DFT results

zirconium monosulfide (ZrS) (space group P63/mmc)
functional: DFT-r2SCAN
E_f: -1.75 eV per atom

NaPd (space group P63/mmc)
functional: DFT-r2SCAN
E_f: 0.19 eV per atom

KLiCuF5 (space group Amm2)
functional: DFT-r2SCAN
E_f: -2.37 eV per atom

Tl3In5Se8 (space group P422)
functional: r²SCAN+rVV10
theoretical density: 6.81 g/cm^3
E_compound − E_competing phases: 25 meV atom⁻¹
cohesive energy (E_coh): 3.26 eV per atom